With DFT-HSE06, we obtain for hexagonal In3Pd2Y3 [P-62m, no. 189] (-2.4% biaxial strain in the (0001) plane, other dimensions held) a calculated E_gap of 0.0 eV.
Calculations on orthorhombic AlBiGaN [Pmn21, no. 31] (+1.2% biaxial strain in the (010) plane) with v2-sregTM yield a mean density of states in a window of roughly ±0.2 eV centred on E_F of 0.305 states/eV per atom.
Calculations on hexagonal Ge2Mn3Sn [P6/mmm, no. 191] with DFT-PBEsol yield a bulk elastic modulus of 143 GPa.
With DFT-r2SCAN, we obtain for NaAlSe2 [I-42d] a ΔH_f of -1.2 eV atom⁻¹.
Calculations on hexagonal InPd2Te [P-6m2, no. 187] with DFT-HSE06 yield a cell volume per atom of 21 Å³ per atom.
With SevenNet-0 (machine-learned potential), we obtain for rhombohedral CoMn [R-3m, no. 166] (remark: not the ground state) a ΔH_f of 0.0 eV atom⁻¹.
Calculations on Sn3Ge3Cl16 [P1] (+4.5% uniaxial strain along [100]) with DFT-HSE06 yield a calculated smallest valence-to-conduction band gap at the same k-point of 2.382 eV and a hole effective mass m_h* harmonically averaged over directions of 1.052 m0.
With OFR2, we obtain for tetragonal CrRuTa2 [P4/mmm, no. 123] a ΔH_f of -0.3 eV atom⁻¹.
Calculations on triclinic AsCdGePSn [P1, no. 1] with DFT-PBEsol yield a bulk elastic modulus of 59 GPa.
Calculations on rhombohedral Mo3Se4 [R-3m, no. 166] with rVV10 (remark: not the ground state) yield a mean density of states in a window of roughly ±0.2 eV centred on E_F of 0.476 states/eV per atom, a spin polarization around the Fermi energy of -57.48 %, a G_H of 21.71 GPa, a VRH Young's modulus of 57.31 GPa, an elastic modulus C11 of 94.09 GPa and an elastic modulus C12 of 34.57 GPa.
With DFT-r2SCAN, we obtain for trigonal O8SrTiV2 [P-3m1, no. 164] (started as P-3m1) a ΔH_f of -3.0 eV atom⁻¹.
With DFT-r2SCAN, we obtain for monoclinic Cs4IrS4 [C2/m, no. 12] (remark: not the ground state) a maximum site-projected spin moment of 1.379 Bohr magnetons.
With DFT-PBEsol, we obtain for rhombohedral AsAuCs5P [R-3m, no. 166] (R-3m order with 100% unlike pairs) a hole effective mass m_h* harmonically averaged over directions of 0.620 m0 and a total energy with respect to the R3m-ordered phase of -0.019 meV per atom.
Calculations on cubic Cu7Nb [Fm-3m, no. 225] with DFT-HSE06 (remark: doubtful; without LO-TO splitting) yield a highest-frequency Γ mode without LO–TO splitting of 252 cm^-1.
With BEEF-vdW, we obtain for monoclinic Al7CoCu6 [P2/m, no. 10] a ΔH_f of -0.2 eV atom⁻¹.
With DFT-r2SCAN, we obtain for orthorhombic Co5Nb2W [Imm2, no. 44] (on the lattice of Nb2WMo5) a mean density of states in a window of roughly ±0.2 eV centred on E_F of 1.044 states/eV per atom, a spin polarization around the Fermi energy of -16.77 % and a maximum site-projected spin moment of 2.098 Bohr magnetons.
Calculations on rhombohedral CoF6Ga [R-3, no. 148] (+0.75% uniaxial strain along [0001]) with DFT-r2SCAN yield a net spin moment of 0.5 μB per atom.
Calculations on CdV2O6 [P-31m] with vdW-DF-cx yield a calculated E_gap of 1.5 eV.
With SevenNet-l3i5 (machine-learned potential), we obtain for tetragonal Ir2LaSn2 [I4/mmm, no. 139] (remark: doubtful: it relaxed to a cell whose proportions differ from the given one's by over 8%) a lowest optical phonon frequency at Γ (imaginary shown as negative) of -29.62 cm^-1.
With DFT-r2SCAN, we obtain for Cu6GaSb [Pmm2] (at 5 GPa) an a-axis length of 4.175 Å, a lattice parameter b of 5.401 Å, a lattice parameter c of 4.555 Å, a mass per unit volume of 9.258 g/cm³, a mean nearest-neighbour distance of 2.553 Å and a shortest Ga nearest-neighbour distance of 2.554 Å.
With DFT-r2SCAN, we obtain for BaSn2O3 [C2/c] (at 2 GPa) a median energy of optical excitations of 4.930 eV.
With RPA@r2SCAN, we obtain for triclinic Ga3W2 [P-1, no. 2] a ΔH_f of 0.1 eV atom⁻¹.
With GFN1-xTB (tight binding), we obtain for orthorhombic Al2As2GaP [Imm2, no. 44] (-3% biaxial strain in the (100) plane) a cell volume per atom of 21 Å³ per atom.
Calculations on tetragonal bismuth(III) oxybromide [P4/nmm, no. 129] (-1.5% biaxial strain in the (001) plane) with evGW0@r2SCAN yield a calculated smallest valence-to-conduction band gap at the same k-point of 4.391 eV and a median energy of optical excitations of 7.543 eV. Experiment gives unstrained BiOBr (P4/nmm) a smallest direct gap of 3.0 eV (293 K, optical absorption).